First-principles data

the Zr-Pt-Pd compound ZrPtPd2 in No. 123 was studied in vdW-DF2, where its formation energy equals -0.9 eV/atom.

Cd3 Se1 Te5 Zn3 in No. 156 was studied in GGA-PBEsol, where its formation energy equals -0.4 eV/atom.

vanadium lead iodide (VPb2I6) in No. 12 was studied in rMS-RPBEl (remark: doubtful: it includes the strain energy of another functional's geometry), where its formation energy equals -0.6 eV/atom.

I1 La1 O4 Sb2 in No. 123 was studied in AM05, where its formation energy equals -1.9 eV/atom.

Zn4SeTe3 in R3m was studied in r²SCAN, where its formation energy equals -0.6 eV/atom.

Within r²SCAN, the Cd-In compound CdIn5 in No. 123 is found to have a formation energy of 0.0 eV/atom.

Within LDA, barium lanthanum palladium antimonide (BaLaPd2Sb2) in No. 164 (remark: doubtful: it includes the strain energy of another functional's geometry) is found to have a formation energy of -1.0 eV/atom.

Mg2CdO3 in Cmcm was studied in HSE (remark: doubtful: it includes the strain energy of another functional's geometry), where its formation energy equals -2.1 eV/atom.

Within MACE-MPA-0 (machine-learned potential), the Fe-Ir-Al compound FeIr2Al3 in No. 123 is found to have a formation energy of -0.8 eV/atom.

Mn2 Pb2 S3 Te1 in No. 6 was studied in GGA-PBEsol (remark: not the ground state), where its formation energy equals -0.3 eV/atom.

Within r²SCAN, LaNi2Al3 in P6/mmm is found to have a formation energy of -0.6 eV/atom.

the Ti-Mn-Mo compound TiMnMo in No. 74 was studied in PET-OMat-S (machine-learned potential), where its formation energy equals -0.1 eV/atom.

the Mo-Ag-Cu compound Mo3Ag2Cu3 in No. 38 was studied in r²SCAN (remark: doubtful: it includes the strain energy of another functional's geometry), where its formation energy equals 0.5 eV/atom.

gallium aluminum arsenide (GaAl4As5) in No. 160 was studied in PET-OMAD-S+D3(BJ) (machine-learned potential), where its formation energy equals -0.3 eV/atom.

In2 S1 Si1 Te2 in No. 156 was studied in SevenNet-0 (machine-learned potential), where its formation energy equals -0.1 eV/atom.

Within PET-OMat-S+D3(BJ) (machine-learned potential), Hf1 S1 Se3 Sn1 in No. 156 is found to have a formation energy of -0.9 eV/atom.

Within optB88-vdW, cadmium mercury sulfide (CdHgS2) in No. 122 is found to have a formation energy of -0.5 eV/atom.

copper zinc chloride (Cu2ZnCl4) in No. 111 was studied in r²SCAN+SOC, where its formation energy equals -0.9 eV/atom.

Within PET-OMAD-S (machine-learned potential), Pb5 Se4 Te1 in No. 12 is found to have a formation energy of -0.5 eV/atom.

the Nb-Mo-Rh-Al compound NbMoRhAl in No. 99 was studied in LAK (remark: doubtful: it includes the strain energy of another functional's geometry), where its formation energy equals -0.4 eV/atom.

Within HSE, Ag2 Cs2 Hf1 S3 Se1 in No. 1 is found to have a formation energy of -1.2 eV/atom.

the Ba-Pt-Zn-Cd compound Ba2Pt2ZnCd in No. 12 was studied in PET-MAD-S 1.6 (machine-learned potential), where its formation energy equals -0.7 eV/atom.

titanium copper boride (Ti2CuB2) in No. 127 was studied in TPSS, where its formation energy equals -0.6 eV/atom.

the Zn-Cu-Ir-Sn compound ZnCuIr4Sn4 in No. 12 was studied in r²SCAN, where its formation energy equals -0.2 eV/atom.

Within HSE, tantalum molybdenum nitride (TaMo2N) in No. 65 is found to have a formation energy of -0.3 eV/atom.

sodium lithium tantalum sulfide (NaLiTa2S4) in No. 164 was studied in WC (remark: doubtful: it includes the strain energy of another functional's geometry), where its formation energy equals -1.3 eV/atom.

C1 N1 Ru2 Ti2 in No. 44 was studied in PET-OMAD-S (machine-learned potential), where its formation energy equals -0.5 eV/atom.

zirconium telluride (Zr3Te) in No. 223 was studied in PET-OMAD-S (machine-learned potential), where its formation energy equals -0.5 eV/atom.

Within rVV10, Ta2SnVS8 in Pmm2 is found to have a formation energy of -0.8 eV/atom.

Within HSE, the Ta-W compound Ta2W in No. 139 is found to have a formation energy of -0.1 eV/atom.

Within r²SCAN, the Ta-Ru compound Ta2Ru in No. 123 is found to have a formation energy of -0.3 eV/atom.

KGaGeSeS3 in P1 was studied in PET-OMat-S+D3(BJ) (machine-learned potential), where its formation energy equals -0.8 eV/atom.